Calculated properties

[hybrid DFT (HSE06)] Lu₂YLa₃O₉ (P3m1, No. 156): mean electron effective mass = 1.70 electron masses
[DFT (PBEsol)] BiAlMg₂O₆ (R3, No. 146), -0.8% isotropic strain within the (0001) plane: mean electron effective mass = 0.38 electron masses
[DFT (LDA)] ordered SrSe₀.₅Te₀.₅ (P4/nmm, No. 129): mean electron effective mass = 0.20 electron masses
[DFT (LDA)] C₄H₅N₃O₅ (P1̄, No. 2), pressurized to 3 GPa (remark: doubtful): mean electron effective mass = 4.20 electron masses
[SCAN] CsHSe (P2₁/m, No. 11): mean electron effective mass = 0.37 electron masses
[DFT (PBEsol)] Lu2Cu2SrPbS6 (Amm2), -0.75% uniaxial strain along [100]: mean electron effective mass = 0.63 electron masses
[r²SCAN+D3(BJ)-ATM] C14H4O12 (P-1) (remark: doubtful): mean electron effective mass = 4.70 electron masses
[HSE06+D3(BJ)] C₆H₆O₇ (P2₁2₁2₁, No. 19), pressurized to 1.5 GPa (remark: doubtful): mean electron effective mass = 4.43 electron masses
[r²SCAN+D4] C₄H₄GaI₃N₂ (P1̄, No. 2), -1.2% isotropic strain within the (010) plane (remark: doubtful): mean electron effective mass = 4.95 electron masses
[SG4] ZrHgF₆ (P3̄1c, No. 163) (remark: doubtful: it relaxed to a cell whose proportions differ from the given one's by over 8%): mean electron effective mass = 0.91 electron masses
[rVV10] C9H9ClO3 (P21), at 0.5 GPa (remark: doubtful): mean electron effective mass = 6.01 electron masses
[DFT (PBEsol)] SnPb₆STe₆ (R3m, No. 160) (remark: doubtful): mean electron effective mass = 0.12 electron masses
[DFT (LDA)] ordered Si₁.₅Ge₀.₅C (Cmc2₁, No. 36): mean electron effective mass = 0.30 electron masses
[hybrid DFT (HSE06)] Ir2Sn2SeS (Pc), +1.2% biaxial strain in the (010) plane: mean electron effective mass = 2.32 electron masses
[EV93] K₂CaI₄ (C2/m, No. 12) (remark: doubtful): mean electron effective mass = 0.84 electron masses
[TM] BaCaNH (P63mc): mean electron effective mass = 2.54 electron masses